DFT results

crystal  space group  system  theory  remark  result  lab value
scheelite-type zirconium silicate  -  Cr replacing Si (Cr_Si), 1 in 8  DFT-r2SCAN  -  computed maximum gap around the Fermi energy 1.721 eV; computed HOMO-LUMO energy gap ΔEHL 1.721 eV  undoped ZrSiO4 (body-centred tetragonal, I41/amd): band gap 6.5 eV (approximate)
Sn3GeSi6  Cm  Ga substituting for Sn (site 1 of 3), 1 in 9  DFT-HSE06  -  computed maximum gap around the Fermi energy 0.450 eV; computed HOMO-LUMO energy gap ΔEHL 0.000 eV  -
YScTa₂O₈  P2, monoclinic  -  DFT-r2SCAN  -  strong-absorption edge at α = 10 × 10⁴ cm⁻¹ 4.990 eV; reflectivity at 589 nm 14.08 %; refractive index at 589 nm 2.201; absorption index k at 589 nm 0.000; refractive index at 193 nm 2.506; absorption index k at 193 nm 1.441  -
TaV₂WTe₈  Imm2, orthorhombic  -  r²SCAN+rVV10  -  heat of formation -0.32 eV atom⁻¹  -
RaCdSbF  P4/nmm, tetragonal  neutral missing Sb atom (V_Sb), 32-atom cell  r²SCAN+rVV10  -  computed maximum gap around the Fermi energy 0.353 eV; computed HOMO-LUMO energy gap ΔEHL 0.000 eV  -
TaAlCu₄  F4̄3m, cubic  -  WC  -  D(E) averaged from about 0.4 eV below to about 0.4 eV above EF 0.704 states/eV per atom  -
BiInMn₂O₆  R3, rhombohedral  As replacing Bi (As_Bi), 1 in 4  DFT-r2SCAN  -  cell parameter a 5.392 Å; lattice parameter c 13.95 Å; average of the 6 shortest interatomic distances from the doping site 2.213 Å; volume change per atom -0.344 %  -
MoSSe  Pnnm  sheet, 2 layers  r²SCAN+D3(BJ)  -  energy of cleavage 0.47 J m-2  -
MgLa14Bi  P4/mmm  neutral La vacancy (site 4 of 5), 32-atom cell  DFT-r2SCAN  -  D(E) averaged from about 0.4 eV below to about 0.4 eV above EF 1.429 states/eV per atom  -
La₆RhCo  R3̄, rhombohedral  (112̄0) slab, 10.1 Å film  DFT-HSE06  doubtful: it includes the strain energy of another functional's geometry  specific surface energy 0.81 J m-2  -
alpha-rhombohedral boron  -  substitutional Be atom (Be_B) (6-fold site), 8.33% Be  DFT-PBEsol  doubtful: the moment doesn't fit the electron count, so bands are partly filled on this k-mesh  total spin moment per cell 0.517 μB; largest single-site spin moment (m_max) 0.051 μB  -
Y8Ag2Ga  C2/m  -  MACE-MPA-0 (machine-learned potential)  -  volume per atom 27.7 Å³ per atom  -